First-principles data

1. molybdenum rhodium phosphide MoRhP [No. 62], (010) slab, 3.9 Å thin film: PBEsol workfunction 4.51 eV
2. titanium ruthenium antimonide Ti5Ru6Sb [No. 71], (001) slab, 13.0 Å thin film: r²SCAN+SOC workfunction 4.68 eV
3. Cu3In intermetallic [No. 139], (100) slab, 3.8 Å thin film: HSE06 workfunction 4.17 eV
4. zirconium titanium palladium telluride Zr2TiPdTe8 [No. 6], two-dimensional structure, 1L: r²SCAN workfunction 4.77 eV
5. LaAu4AgGa2 [R-3m], (11-20) surface, 6.7 Å film: PBEsol workfunction 4.29 eV
6. Ag3Cu intermetallic [No. 129], (100) slab, 8.5 Å thin film: LDA workfunction 4.43 eV
7. W5Ag intermetallic [No. 65], (100) slab, 9.1 Å thin film: mBEEF workfunction 4.95 eV
8. titanium vanadium tungsten nitride TiV2WN2 [No. 44], (010) slab, 4.2 Å thin film: r²SCAN workfunction 3.70 eV
9. Ni6Zn8Ga intermetallic [No. 148], (10-11) slab, 11.1 Å thin film: SOGGA workfunction 4.35 eV
10. Sr2Cu [Pnma], (010) surface, 8.6 Å film: r²SCAN+SOC workfunction 2.69 eV
11. AgSn2Bi intermetallic [No. 11], (010) slab, 13.0 Å thin film: r²SCAN workfunction 4.32 eV
12. MgYPt4Al2 intermetallic, (11-20)-oriented film, roughly 9 angstroms thick, using the ordered phase's crystallographic axes, outermost magnesium atoms replaced by zinc: PBEsol workfunction 4.63 eV